Calculated properties

wurtzite-stannite Cu2HgGeS4 by hybrid DFT (HSE06) => calculated energy band gap 1.23 eV [observed: band gap = 1.6 eV (high-temperature orthorhombic)]
SmBi3O6 [Ia-3] by DFT (r2SCAN) => mean atomic volume 16.9 Å^3/atom